crystal, symmetry, case, functional, remark, result
MoTaS3Te, Imm2, "neutral Ta on the Mo site (Ta_Mo), 24-atom cell", r²SCAN+rVV10, "doubtful: the cells may differ in a second way, such as a distortion that only some of them made, so their differences needn't come from the stated change", density of states within about 0.4 eV of the Fermi level 0.346 states/eV per atom
ordered ZnS0.8Se0.2, I-4m2, "(1 0 0) slab, 3.8 Å film", PBEsol+D3(BJ), -, calculated smallest direct gap 3.105 eV
Pt4Rh4Ti3ScMg4, P-42m, -, HSE, -, formation energy -0.99 eV/atom
BiY6Se5, C2/m, "neutral N interstitial (N_i), 36-atom cell, from the pure elements", r²SCAN, -, formation energy -1.83 eV
HgO, C2/c, "Ag-for-Hg substitution (Ag_Hg), 1 in 18", r²SCAN+D3(BJ), -, net spin moment of the cell 1 μB; largest spin moment on one atom 0.399 μB
Ag2Zn2Sn, P4/mbm, -, vdW-DF3-opt1, doubtful: it includes the strain energy of another functional's geometry, formation energy 0.04 eV/atom
Al2Ag2La, Cmme, "Li-for-Ag substitution (Li_Ag) (4-fold site), 1 in 12", PET-OMAD-S (machine-learned potential), doubtful: it relaxed to a cell whose proportions differ from the given one's by over 8%, substitution energy 0.36 eV
SnTaSe2, P6_3/mmc, -, GGA-PBEsol, -, shear modulus (Hill average) 25.48 GPa; Young's modulus (Hill average) 68.09 GPa; elastic constant C11 137.6 GPa; elastic constant C12 40.02 GPa; elastic constant C13 23.73 GPa; elastic constant C33 173.3 GPa
Al3GaP2As2, R3m, -, HSE, -, calculated widest gap near the Fermi level 2.120 eV; calculated gap between filled and empty levels 2.120 eV
Fe2Na2OSe2, I4/mmm, "neutral Se vacancy (V_Se), 35-atom cell", PBEsol+DMFT, -, largest lasting moment of a d shell in the paramagnet 3.373 μB; largest instantaneous moment of a d shell 3.445 μB
AgSO4, I-4, "(1 0 0) slab, 5.9 Å film", GGA-PBEsol, -, calculated band gap 0.00 eV
BiIn3Mg12, P4/mmm, "neutral Bi on the Mg site (Bi_Mg) (site 5 of 5), 32-atom cell", r²SCAN, doubtful, density of states within about 0.4 eV of the Fermi level 0.353 states/eV per atom